Computed values

PET-OMat-S (machine-learned potential) predicts that the (101) IrZr₂ surface (space group I4/mcm, tetragonal) (film 6.4 angstroms in thickness) has a specific surface energy of 1.73 J/m^2.

HSE06+D3 predicts that a sheet of MoSTe (space group Pmmn) (2 layers) has an E_vac − E_CBM of 3.86 eV.

N12 gives Y₅Ge₃ (space group Fmmm, orthorhombic) a near-Fermi-level density of states (DOS, window half-width ≈ 0.4 eV) of 1.000 states/eV per atom.

DFT (r2SCAN) gives Al₄Cu₂Ag (space group R-3m, rhombohedral) a lattice constant a of 2.787 Å and a length of lattice vector c of 46.14 Å.

DFT (r2SCAN) gives a neutral Sc vacancy (3-fold site) in Ir₃Sc₅ (space group P6₃/mcm, hexagonal) (supercell size: 32 atoms) a mean radial displacement of the defect's first coordination shell (positive outward) of 0.161 Å and a largest host-atom relaxation distance of 0.247 Å.

hybrid DFT (HSE06) gives a Zn substitutional on W in WO₃ (tungsten(VI) oxide) (space group P-42₁m, tetragonal) (1-in-8 replacement) a theoretical HOMO-LUMO gap of 0.359 eV, a net spin magnetic moment per cell of 2 μ_B and a maximum local spin moment of 1.132 μ_B.

HISS predicts that the (010) LaSrO₄ surface (space group Cm, monoclinic) (film 10.1 angstroms in thickness) (remark: doubtful: it includes the strain energy of another functional's geometry) has a specific surface energy of 0.69 J/m^2.

r²SCAN+SOC predicts that a neutral Ba-on-Na antisite (8-fold site) in Ba₆Na₁₆N (space group Im-3m, cubic) (supercell size: 46 atoms) has a near-Fermi-level density of states (DOS, window half-width ≈ 0.4 eV) of 0.760 states/eV per atom.

MACE-MPA-0 (machine-learned potential) gives the neutral Cu interstitial in YK₂SbS₄ (space group P2/m, monoclinic) (32-atom host supercell, chemical potentials taken from the elemental phases) an energy of formation of 1.02 eV.

DFT (r2SCAN) predicts that an As substitutional on Si (site 5 of 5) in Si₅C₇ (space group Pm, monoclinic) (1-in-20 replacement) has an energy of substitution of 2.45 eV.

hybrid DFT (HSE06) predicts that the (101) surface of CoNi4Cu (space group P4/mmm) (4.8 Å film) (remark: doubtful: it includes the strain energy of another functional's geometry) has a specific surface energy of 1.52 J/m^2.

hybrid DFT (HSE06) gives a neutral Hg-on-Cd antisite in HgCd₂Mg₂Te₅ (space group C2, monoclinic) (30-atom host supercell, chemical potentials taken from the elemental phases) an energy of formation of 0.67 eV.

hybrid DFT (HSE06) predicts that the (110) AuKRbAs surface (space group Ama2, orthorhombic) (film 7.3 angstroms in thickness) has an E_vac − EF of 2.55 eV.

DFT (r2SCAN) predicts that the (001) Al₂Ir surface (space group Cmcm, orthorhombic) (film 12.4 angstroms in thickness) has a near-Fermi-level density of states (DOS, window half-width ≈ 0.2 eV) of 0.285 states/eV per atom.

DFT-LDA gives the (110) surface of CdZnS2 (space group I-42d) (7.9 Å film) a theoretical VBM–CBM gap of 1.83 eV.

r²SCAN+SOC gives Yb₂CN₂O₂ (space group P-3m1, trigonal) a near-Fermi-level density of states (DOS, window half-width ≈ 0.4 eV) of 2.498 states/eV per atom.